Task: estimate the r²SCAN50 result for K₂LiScI₅Br in No. 8 (remark: doubtful: it includes the strain energy of another functional's geometry).
Answer: energy relative to the composition-weighted average of K₂LiScBr₆ and K₂LiScI₆ in their I4/m forms 2.832 meV atom⁻¹

Q: What does HSE06 hybrid DFT give for K₂LiScI₃Br₃ in No. 8 (remark: doubtful: it includes the strain energy of another functional's geometry)?
A: The energy relative to the composition-weighted average of K₂LiScBr₆ and K₂LiScI₆ in their I4/m forms is 2.550 meV atom⁻¹.